Calculations on H2O adsorbed on Ru(10-15) precovered with 1.2 chd per nm² (1.69 nm² cell, chd: 1,3-cyclohexadiene) with RPBE//rev-vdW-DF2 (remark: the same calculation in rev-vdW-DF2 missed its lab check on clean surfaces; the clean surface's cell may differ in width) yield a change in adsorption energy relative to the clean surface (positive = weaker binding) of 0.23 eV.

Calculations on H2O adsorbed on Mo(321) already carrying 1.2 C6H6 adsorbates per square nanometre (cell cross-section 1.67 nm^2) with optB88-vdW//rev-vdW-DF2 (remark: the same calculation in rev-vdW-DF2 missed its lab check on clean surfaces; the clean surface's cell may differ in width) yield a change in adsorption energy relative to the clean surface (positive = weaker binding) of -0.08 eV.

With optB88-vdW//rev-vdW-DF2, we obtain for SiH2CH3 on the Si-terminated (112) surface of tetragonal MoSi2 bearing 1.8 C6H6 species per nm² (cell cross-section 1.65 nm^2) (remark: the same calculation in rev-vdW-DF2 missed its lab check on clean surfaces; the clean surface's cell may differ in width) a change in adsorption energy relative to the clean surface (positive = weaker binding) of 0.13 eV.

Calculations on Ti(CH3CH(CH3)O)4 adsorbed on Si-terminated C54-TiSi2(111) precovered with 7.7 CH3 per nm² (cell cross-section 1.82 nm^2) with RPBE//rev-vdW-DF2 (remark: the same calculation in rev-vdW-DF2 missed its lab check on clean surfaces; the surface itself rearranges; an adsorbed state may be short-lived; the clean surface was searched harder than the layer; it binds differently on the clean surface) yield a change in adsorption energy relative to the clean surface (positive = weaker binding) of 0.18 eV.

With r2SCAN+rVV10//rev-vdW-DF2, we obtain for RhCl(CO)* on O-precovered Rh(211), 15.0 O nm⁻² (cell cross-section 1.07 nm^2) (remark: the same calculation in rev-vdW-DF2 missed its lab check on clean surfaces; the surface itself rearranges; the layer rearranges into a higher form than its reference, and a lower one may exist; the search may have missed a lower arrangement of the layer; the slab's lower magnetic state isn't used; it binds differently on the clean surface) a change in adsorption energy relative to the clean surface (positive = weaker binding) of 1.95 eV.

Calculations on adsorbed MoO2Br2 on Si-terminated Mo3Si(110) carrying 7.4 pre-adsorbed Cl per nm² (cell cross-section 1.35 nm^2) with optB88-vdW//rev-vdW-DF2 (remark: the same calculation in rev-vdW-DF2 missed its lab check on clean surfaces; the layer rearranges into a higher form than its reference, and a lower one may exist; it may split as it lands; it binds differently on the clean surface) yield a change in adsorption energy relative to the clean surface (positive = weaker binding) of 1.88 eV.

Calculations on SiH2Cl on Si-terminated CoSi2(111) pre-covered with 3.4 EtCp nm⁻² (cell cross-section 1.49 nm^2) with RPBE//rev-vdW-DF2 (remark: the same calculation in rev-vdW-DF2 missed its lab check on clean surfaces; the layer has a lower arrangement that the search missed; the clean surface's cell may differ in width) yield a change in adsorption energy relative to the clean surface (positive = weaker binding) of 0.95 eV.

With optB88-vdW//rev-vdW-DF2, we obtain for RhCl3 adsorbed on silicon-terminated RhSi(011) with the MnP structure (lattice axes b < a < c) and a precoverage of 7.6 Cl per nm² (cell cross-section 1.58 nm^2) (remark: the same calculation in rev-vdW-DF2 missed its lab check on clean surfaces; the layer rearranges into a higher form than its reference, and a lower one may exist; an adsorbed state may be short-lived; it may split as it lands) a change in adsorption energy relative to the clean surface (positive = weaker binding) of 2.28 eV.

Calculations on CH3 adsorbed on the Al/Sc-terminated (111) surface of Al3Sc at an acetylacetonate precoverage of 2.5 nm⁻² (2.03 nm² cell, acac: acetylacetonate) with r2SCAN+rVV10//rev-vdW-DF2 (remark: the same calculation in rev-vdW-DF2 missed its lab check on clean surfaces; the clean surface's cell may differ in width) yield a change in adsorption energy relative to the clean surface (positive = weaker binding) of 0.26 eV.

Calculations on Al(C2H5)3 adsorbed on Al-terminated θ-CuAl2(001) precovered with 1.1 iPr-amd per nm² (1.83 nm² cell, iPr-amd: N,N'-diisopropylacetamidinate) with rev-vdW-DF2 (remark: this method missed its lab check on clean surfaces; the surface itself rearranges; the layer rearranges into a higher form than its reference, and a lower one may exist; the clean surface's cell may differ in width) yield a change in adsorption energy relative to the clean surface (positive = weaker binding) of 0.06 eV.

Calculations on AlH(CH3)2 adsorbed on the CH3-precovered Al-terminated Al3Ti(110) surface (8.6 CH3/nm²) (cell cross-section 1.4 nm^2) with r2SCAN+rVV10//rev-vdW-DF2 (remark: the same calculation in rev-vdW-DF2 missed its lab check on clean surfaces; an adsorbed state may be short-lived; the layer has a lower arrangement that the search missed; the layer is metastable; it binds differently on the clean surface) yield a change in adsorption energy relative to the clean surface (positive = weaker binding) of 1.13 eV.

Calculations on SiH2Cl adsorbed on Ni/Si-terminated NiSi(111) precovered with 1.9 dmap per nm² (1.54 nm² cell, dmap: 1-dimethylamino-2-propoxide) with RPBE//rev-vdW-DF2 (remark: the same calculation in rev-vdW-DF2 missed its lab check on clean surfaces; the layer has a lower arrangement that the search missed; the clean surface's cell may differ in width) yield a change in adsorption energy relative to the clean surface (positive = weaker binding) of 0.32 eV.

Calculations on NbCl5 adsorbed on Si-terminated NbSi2(10-12) precovered with 5.2 I per nm² (1.53 nm² cell) with rev-vdW-DF2 (remark: this method missed its lab check on clean surfaces; it may split as it lands; the clean surface was searched harder than the layer; it binds differently on the clean surface) yield a change in adsorption energy relative to the clean surface (positive = weaker binding) of 1.80 eV.

Calculations on Al(C2H5)3/F-covered γ-TiAl(110) (Al-terminated, 17.5 F/nm²) (cell cross-section 1.37 nm^2) with optB88-vdW//rev-vdW-DF2 (remark: the same calculation in rev-vdW-DF2 missed its lab check on clean surfaces; the surface itself rearranges; an adsorbed state may be short-lived; it may split as it lands; the layer has a lower arrangement that the search missed; the search may have missed a lower arrangement of the layer; may include a further rebuilding of the surface; it binds differently on the clean surface) yield a change in adsorption energy relative to the clean surface (positive = weaker binding) of -0.29 eV.

With rev-vdW-DF2, we obtain for SiH3SiH2SiH2 adsorbed on Ru/Si-terminated CsCl-type RuSi(110) precovered with 7.2 Cl per nm² (0.97 nm² cell) (remark: this method missed its lab check on clean surfaces; the surface itself rearranges; the layer rearranges into a higher form than its reference, and a lower one may exist; an adsorbate has partly split) a change in adsorption energy relative to the clean surface (positive = weaker binding) of 2.27 eV.

With optB88-vdW//rev-vdW-DF2, we obtain for Ni(CO)4 adsorbed on Al/Ni-terminated NiAl(110) precovered with 3.2 CH3 per nm² (0.94 nm² cell) (remark: the same calculation in rev-vdW-DF2 missed its lab check on clean surfaces; it may split as it lands) a change in adsorption energy relative to the clean surface (positive = weaker binding) of -0.13 eV.

Calculations on Si3H8(ads) on (Co,Si)-terminated CoSi(100) with CO(ads) already present at 3.4 nm⁻² (cell cross-section 1.17 nm^2) with optB88-vdW//rev-vdW-DF2 (remark: the same calculation in rev-vdW-DF2 missed its lab check on clean surfaces; it may split as it lands; an adsorbate has partly split; an adsorbed state may be short-lived) yield a change in adsorption energy relative to the clean surface (positive = weaker binding) of 0.90 eV.

Calculations on chd adsorbed on Ir(111) precovered with 1.9 (MeCp) per nm² (1.61 nm² cell, chd: 1,3-cyclohexadiene) with r2SCAN+rVV10//rev-vdW-DF2 (remark: the same calculation in rev-vdW-DF2 missed its lab check on clean surfaces; the clean surface's cell may differ in width) yield a change in adsorption energy relative to the clean surface (positive = weaker binding) of 0.39 eV.

Calculations on AlI3* on Al/Rh-terminated RhAl(110) precovered with 5.9 Cl*/nm² (cell cross-section 1.01 nm^2) with optB88-vdW//rev-vdW-DF2 (remark: the same calculation in rev-vdW-DF2 missed its lab check on clean surfaces; an adsorbate has partly split; a ligand has nearly left the adsorbed molecule; an adsorbed state may be short-lived; it may split as it lands) yield a change in adsorption energy relative to the clean surface (positive = weaker binding) of 1.03 eV.

Calculations on adsorbed HI on Al-terminated Al3Ta(110) carrying 6.5 pre-adsorbed I per nm² (cell cross-section 1.4 nm^2) with r2SCAN+rVV10//rev-vdW-DF2 (remark: the same calculation in rev-vdW-DF2 missed its lab check on clean surfaces; an adsorbed state may be short-lived; the layer has a lower arrangement that the search missed) yield a change in adsorption energy relative to the clean surface (positive = weaker binding) of 0.02 eV.

Calculations on H2 adsorbed on Al/Ir-terminated IrAl(110) precovered with 7.8 Cl per nm² (1.02 nm² cell) with optB88-vdW//rev-vdW-DF2 (remark: the same calculation in rev-vdW-DF2 missed its lab check on clean surfaces; it may split as it lands) yield a change in adsorption energy relative to the clean surface (positive = weaker binding) of -0.01 eV.